DFT results

We ran DFT (r2SCAN) on a pair made of a substitutional Be impurity at the Ga site and a substitutional O impurity at the N site in wurtzite gallium nitride (charge 0, C3v symmetry, local vibrational mode: the 4th highest of 4, shared by the defect's Be and O, in a phonon gap) and found that its share of the mode's kinetic energy (on the defect's Be) is 0.45, its share of the mode's kinetic energy (on the defect's O) is 0.21, its share of the mode's kinetic energy (on an N 1.73 Å from the defect's Be, the higher in share of 2 such) is 0.05, its share of the mode's kinetic energy (on an N 1.73 Å from the defect's Be, the lower in share of 2 such) is 0.05, its share of the mode's kinetic energy (on an N 1.74 Å from the defect's Be) is 0.05 and its share of the mode's kinetic energy (on a Ga 1.96 Å from the defect's O, the highest in share of 3 such) is 0.02. When coherently strained Ag on Rh(110) is calculated with RPBE (remark: the same calculation in r2SCAN+rVV10 missed its lab check on wetting), the energy per atom to add monolayer 1 from the unstrained bulk metal (negative if it wets) is -0.43 eV, the energy per atom to add monolayer 2 from the unstrained bulk metal is 0.02 eV, the energy per atom to add monolayer 3 from the unstrained bulk metal is 0.07 eV, the change in surface energy from the first monolayer, against the bulk metal is -0.65 J/m², the binding energy per atom of the first monolayer against free atoms (positive if bound) is 2.44 eV and the energy per atom to bury the first monolayer under the substrate's top layer is 1.27 eV. When the reaction NH2* + benzotriazole → C6H4N3* + NH3 on amorphous Si3N4 with 4.3 NH2 and 4.3 NH per nm² (1.16 nm² cell, gas at 10 Pa) is calculated with transition-state theory on rev-vdW-DF2//r2SCAN+rVV10 (remark: not checked against measurements; its edge-sharing tetrahedra may be unusually reactive; one patch of a glass that a learned potential made; the slab has a lower form), the Arrhenius activation energy of desorption of the gaseous product (250 °C) is 0.38 eV and the log10 of the rate constant of desorption of the gaseous product in s⁻¹ (250 °C) is 11.2. When the reaction O-[C3H9Si]* + Ru(EtCp)2 → O-Ru(EtCp)* + [C3H9Si]EtCp (Ru(EtCp)2 = bis(ethylcyclopentadienyl)ruthenium) at a full inhibitor layer of hexamethyldisilazane (bound by SiMe3(NHSiMe3) + H* → SiC3H9* + SiC3H11N; 2.8 per nm²), less one molecule per cell, on a-SiO2 (4.1 OH/nm²) (1.45 nm² cell, gas at 10 Pa) is calculated with transition-state theory on ωB97M-V//r2SCAN+rVV10 (remark: not checked against measurements; a higher saddle may lie on the way; from a constrained structure, not a true saddle; one patch of a glass that a learned potential made; the separated products may be too high; the slab has a lower form; with estimated vibrations), the log10 of the net rate per site in s⁻¹, ignoring competing reactions (150 °C) is -40.2, the log10 of the net rate per site in s⁻¹, ignoring competing reactions (250 °C) is -33.1 and the log10 of the net rate per site in s⁻¹, ignoring competing reactions (350 °C) is -28.3.